At the r²SCAN+rVV10 with HSE06 band edges level, a F-43m GaSb(100)/P-4m2 InGaAs2(001) [zincblende (100)] heterostructure, coincidence cell 4 (remark: not checked against measurements) shows a valence-band edge of the film above that of the substrate of 0.50 eV and a conduction-band edge of the film above that of the substrate of 0.56 eV. According to r²SCAN+rVV10 with HSE06 band edges, a R-3 BaSnF6(10-10)/Fd-3m Si(100) heterostructure has a valence-band edge of the film above that of the substrate of -6.61 eV and a conduction-band edge of the film above that of the substrate of 0.03 eV. At the r²SCAN+rVV10 with HSE06 band edges level, a Fd-3m ZnAl2O4(100)/I4/mmm Ba2SnO4(001) heterostructure shows a valence-band edge of the film above that of the substrate of -2.19 eV and a conduction-band edge of the film above that of the substrate of -0.57 eV. According to r²SCAN+rVV10 with HSE06 band edges, an I-42d AgAlSe2(110)/I-42d CdGeAs2(110) heterostructure, coincidence cell 3 (remark: this method missed its lab check) has a valence-band edge of the film above that of the substrate of -1.12 eV and a conduction-band edge of the film above that of the substrate of 0.74 eV. At the r²SCAN+rVV10 with HSE06 band edges level, a P2_1/c HfO2(10-1)/Fm-3m YN(100) heterostructure shows a valence-band edge of the film above that of the substrate of -2.38 eV and a conduction-band edge of the film above that of the substrate of 2.22 eV. At the r²SCAN+rVV10 with HSE06 band edges level, a Pna2_1 LiB3O5(100)/R-3c Ba3W2O9(01-12) heterostructure shows a valence-band edge of the film above that of the substrate of -0.05 eV and a conduction-band edge of the film above that of the substrate of 3.44 eV. At the r²SCAN+rVV10 with HSE06 band edges level, P4/nmm BiOF(001) on Cmce BaB2Se6(001) shows a valence-band edge of the film above that of the substrate of -2.16 eV. At the r²SCAN+rVV10 with HSE06 band edges level, a P-4m2 InGaAs2(001) [zincblende (100)]/C2/m BiS2(10-1) heterostructure shows a valence-band edge of the film above that of the substrate of 0.79 eV.